First-principles data

* rhombohedral InGeTe (R-3m), point defect Pb_In, substituted fraction x = 1/8: rev-vdW-DF2 theoretical occupied-unoccupied gap 0.000 eV
* monoclinic Ta2SnO6 (C2/c), point defect Fe_Ta, substituted fraction x = 1/8: DFT-HSE06 theoretical occupied-unoccupied gap 0.178 eV, total spin moment ms of the cell 3 Bohr magnetons
* trigonal CaMgS2O8 (P-3m1), point defect Cu_Mg, substituted fraction x = 1/6: revM06 theoretical occupied-unoccupied gap 6.691 eV, total spin moment ms of the cell 1 Bohr magnetons, maximum site-projected spin moment 0.902 Bohr magnetons
* monoclinic Cd2HgTe3 (C2), vanadium substitutional on cadmium, V doping level: 25%: DFT-r2SCAN (remark: doubtful: the moment doesn't fit the electron count, so bands are partly filled on this k-mesh) theoretical occupied-unoccupied gap 0.000 eV
* RaBiO2I (C2/c), F substituting for O, 1 in 12: CAM-B3LYP theoretical occupied-unoccupied gap 4.253 eV, total spin moment ms of the cell 1 Bohr magnetons, maximum site-projected spin moment 0.149 Bohr magnetons
* B1 YN, point defect Pb_Y, substituted fraction x = 1/16: MS-B86bl theoretical occupied-unoccupied gap 0.000 eV
* tetragonal CaHfV2O8 (I-4m2), neutral point defect Vac_V (site 1 of 2), 36-atom host supercell: DFT-HSE06 theoretical occupied-unoccupied gap 1.091 eV, total spin moment ms of the cell 3 Bohr magnetons, maximum site-projected spin moment 0.809 Bohr magnetons
* monoclinic SiO2 (C2/c), vanadium substitutional on silicon (site 1 of 2), V doping level: 4.17%: DFT-PBEsol theoretical occupied-unoccupied gap 0.144 eV
* monoclinic Si (C2/m): DFT-PBEsol theoretical occupied-unoccupied gap 0.139 eV
* triclinic Ga2Al3N2P3 (P1), point defect Ge_Al (site 2 of 3), substituted fraction x = 1/9: DFT-PBEsol theoretical occupied-unoccupied gap 0.000 eV
* W2S2SeTe (P3m1), Sb substituting for Te (site 1 of 2), 1 in 8: r²SCAN+rVV10 theoretical occupied-unoccupied gap 0.000 eV
* triclinic Ga6Al2N3As5 (P1), neutral point defect As_i, 32-atom host supercell: DFT-HSE06 theoretical occupied-unoccupied gap 0.000 eV